Calculated properties

crystal	system	functional	remark	result
neutral F atom interacting with a neutral Ba atom in vacuum	lowest-energy state found, classical scattering from the repulsive branch, as a function of c.m. collision energy	scalar-relativistic CCSD(T)	not checked against measurements; a point of its curve is missing	momentum-transfer cross section (at 1000 eV) 1.01 Å²; momentum-transfer cross section (at 3000 eV) 0.466 Å²
neutral Cu atom interacting with a neutral Ba atom in vacuum	lowest-energy state found, classical scattering from the repulsive branch, as a function of c.m. collision energy	scalar-relativistic CCSD(T)	not checked against measurements; less sure, as one determinant describes the pair poorly	momentum-transfer cross section (at 100 eV) 4.39 Å²; momentum-transfer cross section (at 300 eV) 2.81 Å²; momentum-transfer cross section (at 1000 eV) 1.60 Å²; momentum-transfer cross section (at 3000 eV) 0.847 Å²
neutral Li atom interacting with a neutral Se atom in vacuum	lowest-energy state found, classical scattering from the repulsive branch, as a function of c.m. collision energy	scalar-relativistic CCSD(T)	not checked against measurements	momentum-transfer cross section (at 100 eV) 1.76 Å²; momentum-transfer cross section (at 300 eV) 0.902 Å²; momentum-transfer cross section (at 1000 eV) 0.359 Å²; momentum-transfer cross section (at 3000 eV) 0.134 Å²
neutral Na atom interacting with a neutral Mn atom in vacuum	lowest-energy state found, classical scattering from the repulsive branch, as a function of c.m. collision energy	scalar-relativistic r2SCAN	not checked against measurements	momentum-transfer cross section (at 100 eV) 2.80 Å²; momentum-transfer cross section (at 300 eV) 1.51 Å²; momentum-transfer cross section (at 1000 eV) 0.697 Å²; momentum-transfer cross section (at 3000 eV) 0.319 Å²
an isolated pair of neutral Se and Bi atoms	lowest electronic state found, classical scattering by the repulsive part of the potential, by centre-of-mass energy	scalar-relativistic CCSD(T)	not checked against measurements	momentum-transfer cross section (at 100 eV) 5.32 Å²; momentum-transfer cross section (at 300 eV) 3.41 Å²
an isolated pair of neutral Y and Rh atoms	lowest electronic state found, classical scattering by the repulsive part of the potential, by centre-of-mass energy	scalar-relativistic ωB97M-V	not checked against measurements	momentum-transfer cross section (at 100 eV) 4.45 Å²; momentum-transfer cross section (at 300 eV) 2.99 Å²; momentum-transfer cross section (at 1000 eV) 1.74 Å²; momentum-transfer cross section (at 3000 eV) 0.915 Å²
neutral Mo atom interacting with a neutral Pt atom in vacuum	lowest-energy state found, classical scattering from the repulsive branch, as a function of c.m. collision energy	scalar-relativistic ωB97M-V	not checked against measurements	momentum-transfer cross section (at 100 eV) 4.95 Å²; momentum-transfer cross section (at 300 eV) 3.34 Å²; momentum-transfer cross section (at 1000 eV) 1.99 Å²; momentum-transfer cross section (at 3000 eV) 1.12 Å²
an isolated pair of neutral Ge and Lu atoms	lowest electronic state found, classical scattering by the repulsive part of the potential, by centre-of-mass energy	scalar-relativistic ωB97M-V	not checked against measurements	momentum-transfer cross section (at 100 eV) 4.55 Å²; momentum-transfer cross section (at 300 eV) 2.90 Å²; momentum-transfer cross section (at 1000 eV) 1.64 Å²; momentum-transfer cross section (at 3000 eV) 0.922 Å²
neutral Se atom interacting with a neutral Ta atom in vacuum	lowest-energy state found, classical scattering from the repulsive branch, as a function of c.m. collision energy	scalar-relativistic ωB97M-V	not checked against measurements	momentum-transfer cross section (at 100 eV) 4.80 Å²; momentum-transfer cross section (at 300 eV) 3.06 Å²; momentum-transfer cross section (at 1000 eV) 1.71 Å²; momentum-transfer cross section (at 3000 eV) 0.961 Å²
neutral Sr atom interacting with a neutral La atom in vacuum	lowest-energy state found, classical scattering from the repulsive branch, as a function of c.m. collision energy	scalar-relativistic r2SCAN	not checked against measurements	momentum-transfer cross section (at 100 eV) 5.83 Å²; momentum-transfer cross section (at 300 eV) 3.57 Å²; momentum-transfer cross section (at 1000 eV) 1.90 Å²; momentum-transfer cross section (at 3000 eV) 1.01 Å²
neutral Ca atom interacting with a neutral Tc atom in vacuum	lowest-energy state found, classical scattering from the repulsive branch, as a function of c.m. collision energy	scalar-relativistic r2SCAN	not checked against measurements	momentum-transfer cross section (at 100 eV) 3.84 Å²; momentum-transfer cross section (at 300 eV) 2.41 Å²; momentum-transfer cross section (at 1000 eV) 1.31 Å²; momentum-transfer cross section (at 3000 eV) 0.646 Å²
neutral Ni atom interacting with a neutral Tl atom in vacuum	lowest-energy state found, classical scattering from the repulsive branch, as a function of c.m. collision energy	scalar-relativistic CCSD(T)	not checked against measurements; less sure, as one determinant describes the pair poorly	momentum-transfer cross section (at 100 eV) 4.70 Å²; momentum-transfer cross section (at 300 eV) 3.00 Å²
neutral Cr atom interacting with a neutral Sn atom in vacuum	lowest-energy state found, classical scattering from the repulsive branch, as a function of c.m. collision energy	scalar-relativistic r2SCAN	not checked against measurements	momentum-transfer cross section (at 100 eV) 4.55 Å²; momentum-transfer cross section (at 300 eV) 2.76 Å²; momentum-transfer cross section (at 1000 eV) 1.44 Å²; momentum-transfer cross section (at 3000 eV) 0.758 Å²
neutral He atom interacting with a neutral Si atom in vacuum	lowest-energy state found, classical scattering from the repulsive branch, as a function of c.m. collision energy	scalar-relativistic Hartree-Fock	not checked against measurements	momentum-transfer cross section (at 100 eV) 1.12 Å²; momentum-transfer cross section (at 300 eV) 0.488 Å²; momentum-transfer cross section (at 1000 eV) 0.145 Å²; momentum-transfer cross section (at 3000 eV) 0.0414 Å²
an isolated pair of neutral O and Pd atoms	lowest electronic state found, classical scattering by the repulsive part of the potential, by centre-of-mass energy	scalar-relativistic LDA	not checked against measurements	momentum-transfer cross section (at 100 eV) 2.59 Å²; momentum-transfer cross section (at 300 eV) 1.58 Å²; momentum-transfer cross section (at 1000 eV) 0.824 Å²; momentum-transfer cross section (at 3000 eV) 0.378 Å²
neutral Te atom interacting with a neutral Au atom in vacuum	lowest-energy state found, classical scattering from the repulsive branch, as a function of c.m. collision energy	scalar-relativistic ωB97M-V	not checked against measurements	momentum-transfer cross section (at 100 eV) 5.78 Å²; momentum-transfer cross section (at 300 eV) 3.87 Å²; momentum-transfer cross section (at 1000 eV) 2.25 Å²; momentum-transfer cross section (at 3000 eV) 1.26 Å²
neutral Na atom interacting with a neutral Cr atom in vacuum	lowest-energy state found, classical scattering from the repulsive branch, as a function of c.m. collision energy	scalar-relativistic MP2	not checked against measurements; less sure, as one determinant describes the pair poorly	momentum-transfer cross section (at 100 eV) 2.86 Å²; momentum-transfer cross section (at 300 eV) 1.51 Å²; momentum-transfer cross section (at 1000 eV) 0.692 Å²; momentum-transfer cross section (at 3000 eV) 0.312 Å²
neutral Nb atom interacting with a neutral Ta atom in vacuum	lowest-energy state found, classical scattering from the repulsive branch, as a function of c.m. collision energy	scalar-relativistic ωB97M-V	not checked against measurements	momentum-transfer cross section (at 100 eV) 4.66 Å²; momentum-transfer cross section (at 300 eV) 3.16 Å²; momentum-transfer cross section (at 1000 eV) 1.87 Å²; momentum-transfer cross section (at 3000 eV) 1.05 Å²
neutral Se atom interacting with a neutral Xe atom in vacuum	lowest-energy state found, classical scattering from the repulsive branch, as a function of c.m. collision energy	scalar-relativistic Hartree-Fock	not checked against measurements	momentum-transfer cross section (at 100 eV) 5.43 Å²; momentum-transfer cross section (at 300 eV) 3.31 Å²; momentum-transfer cross section (at 1000 eV) 1.80 Å²; momentum-transfer cross section (at 3000 eV) 0.935 Å²
neutral Pd atom interacting with a neutral Sn atom in vacuum	lowest-energy state found, classical scattering from the repulsive branch, as a function of c.m. collision energy	scalar-relativistic r2SCAN	not checked against measurements	momentum-transfer cross section (at 100 eV) 5.31 Å²; momentum-transfer cross section (at 300 eV) 3.47 Å²; momentum-transfer cross section (at 1000 eV) 1.94 Å²; momentum-transfer cross section (at 3000 eV) 1.06 Å²
an isolated pair of neutral Al and Tc atoms	lowest electronic state found, classical scattering by the repulsive part of the potential, by centre-of-mass energy	scalar-relativistic ωB97M-V	not checked against measurements	momentum-transfer cross section (at 100 eV) 3.65 Å²; momentum-transfer cross section (at 300 eV) 2.18 Å²; momentum-transfer cross section (at 1000 eV) 1.06 Å²; momentum-transfer cross section (at 3000 eV) 0.507 Å²
neutral Ba atom interacting with a neutral W atom in vacuum	lowest-energy state found, classical scattering from the repulsive branch, as a function of c.m. collision energy	scalar-relativistic ωB97M-V	not checked against measurements	momentum-transfer cross section (at 100 eV) 5.76 Å²; momentum-transfer cross section (at 300 eV) 3.77 Å²; momentum-transfer cross section (at 1000 eV) 2.17 Å²; momentum-transfer cross section (at 3000 eV) 1.22 Å²
neutral Co atom interacting with a neutral Y atom in vacuum	lowest-energy state found, classical scattering from the repulsive branch, as a function of c.m. collision energy	scalar-relativistic r2SCAN	not checked against measurements	momentum-transfer cross section (at 100 eV) 3.56 Å²; momentum-transfer cross section (at 300 eV) 2.33 Å²; momentum-transfer cross section (at 1000 eV) 1.35 Å²; momentum-transfer cross section (at 3000 eV) 0.700 Å²
neutral Br atom interacting with a neutral Sn atom in vacuum	lowest-energy state found, classical scattering from the repulsive branch, as a function of c.m. collision energy	scalar-relativistic Hartree-Fock	not checked against measurements	momentum-transfer cross section (at 100 eV) 5.05 Å²; momentum-transfer cross section (at 300 eV) 3.15 Å²; momentum-transfer cross section (at 1000 eV) 1.76 Å²; momentum-transfer cross section (at 3000 eV) 0.914 Å²
neutral Be atom interacting with a neutral Fe atom in vacuum	lowest-energy state found, classical scattering from the repulsive branch, as a function of c.m. collision energy	scalar-relativistic LDA	not checked against measurements	momentum-transfer cross section (at 100 eV) 1.59 Å²; momentum-transfer cross section (at 300 eV) 0.868 Å²; momentum-transfer cross section (at 1000 eV) 0.365 Å²; momentum-transfer cross section (at 3000 eV) 0.145 Å²
V–V pair (neutral atoms, isolated)	lowest-energy state found, classical scattering from the repulsive branch, as a function of c.m. collision energy	scalar-relativistic r2SCAN	not checked against measurements	momentum-transfer cross section (at 100 eV) 2.81 Å²; momentum-transfer cross section (at 300 eV) 1.77 Å²; momentum-transfer cross section (at 1000 eV) 0.979 Å²; momentum-transfer cross section (at 3000 eV) 0.478 Å²
neutral Sc atom interacting with a neutral Rb atom in vacuum	lowest-energy state found, classical scattering from the repulsive branch, as a function of c.m. collision energy	scalar-relativistic CCSD(T)	not checked against measurements	momentum-transfer cross section (at 100 eV) 4.40 Å²; momentum-transfer cross section (at 300 eV) 2.56 Å²; momentum-transfer cross section (at 1000 eV) 1.26 Å²
neutral Ti atom interacting with a neutral Au atom in vacuum	lowest-energy state found, classical scattering from the repulsive branch, as a function of c.m. collision energy	scalar-relativistic ωB97M-V	not checked against measurements	momentum-transfer cross section (at 100 eV) 4.35 Å²; momentum-transfer cross section (at 300 eV) 2.77 Å²; momentum-transfer cross section (at 1000 eV) 1.57 Å²; momentum-transfer cross section (at 3000 eV) 0.843 Å²
neutral Ni atom interacting with a neutral Hf atom in vacuum	lowest-energy state found, classical scattering from the repulsive branch, as a function of c.m. collision energy	scalar-relativistic CCSD(T)	not checked against measurements; less sure, as one determinant describes the pair poorly	momentum-transfer cross section (at 100 eV) 3.91 Å²; momentum-transfer cross section (at 300 eV) 2.60 Å²
neutral Na atom interacting with a neutral Mo atom in vacuum	lowest-energy state found, classical scattering from the repulsive branch, as a function of c.m. collision energy	scalar-relativistic ωB97M-V	not checked against measurements	momentum-transfer cross section (at 100 eV) 3.47 Å²; momentum-transfer cross section (at 300 eV) 1.92 Å²; momentum-transfer cross section (at 1000 eV) 0.954 Å²; momentum-transfer cross section (at 3000 eV) 0.447 Å²
neutral Ti atom interacting with a neutral Kr atom in vacuum	lowest-energy state found, classical scattering from the repulsive branch, as a function of c.m. collision energy	scalar-relativistic ωB97M-V	not checked against measurements	momentum-transfer cross section (at 100 eV) 4.24 Å²; momentum-transfer cross section (at 300 eV) 2.50 Å²; momentum-transfer cross section (at 1000 eV) 1.25 Å²; momentum-transfer cross section (at 3000 eV) 0.606 Å²
neutral K atom interacting with a neutral Ti atom in vacuum	lowest-energy state found, classical scattering from the repulsive branch, as a function of c.m. collision energy	scalar-relativistic CCSD(T)	not checked against measurements; less sure, as one determinant describes the pair poorly	momentum-transfer cross section (at 100 eV) 3.49 Å²; momentum-transfer cross section (at 300 eV) 1.97 Å²; momentum-transfer cross section (at 1000 eV) 0.959 Å²; momentum-transfer cross section (at 3000 eV) 0.434 Å²